According to GGA-PBEsol, the (101) Zr<sub>4</sub>Ag surface [I4/m, No. 87] (d<sub>slab</sub> = 10.7 Å) has a surface formation energy of 1.96 J m⁻².
According to r²SCAN, SrCoO6At [P312] has an electron effective mass of 1.25 m_e.
According to PET-MAD-S 1.6 (machine-learned potential), BaPtPdIn<sub>2</sub> [P4/nmm, No. 129] has a V/N of 24.6 A^3/atom.
At the PBEsol+DMFT level, a substitutional I impurity at the S site (IS) (site 3 of 8) in NbSn<sub>3</sub>S<sub>8</sub> [P3m1, No. 156] (1 out of 24) shows a largest instantaneous d-shell magnetic moment of 1.687 μ_B.
At the r²SCAN level, the (001) surface of AgFeO2 [C2/c] (7.4 Å film) shows a DOS within ~0.2 eV of E<sub>F</sub> of 0.491 states/eV per atom, a spin polarization around the Fermi energy of -24.86 % and a maximum spin magnetic moment on a single atom of 3.933 μ_B.
At the r2SCAN+SOC level, a neutral Ti vacancy defect (VTi) in TiIrSi [P31m, No. 157] (27-atom supercell, elemental reference states) (remark: doubtful: it includes the strain energy of another functional's geometry) shows a formation enthalpy of 2.97 eV.
According to rVV10, Cr substituting for Mo in W2MoTe6 [P-6m2] (1 in 4) has a calculated widest DOS gap near the Fermi level E<sub>F</sub> of 0.566 eV and a calculated energy gap between occupied and unoccupied states of 0.566 eV.
At the GGA-PBEsol level, Mn<sub>5</sub>Fe<sub>2</sub>Ni<sub>3</sub> [P4/mmm, No. 123] shows a net magnetic moment μ of 1.90 μ_B/atom.